DFT results

compound	case	theory	shortest non-bonded adsorbate W to surface F distance [Å]
W(NtBu)2(NMe2)2 adsorbed on α-cristobalite SiO2(101) with 4.9 F per nm²	molecularly adsorbed at 0.61 per nm²	r2SCAN+rVV10	3.78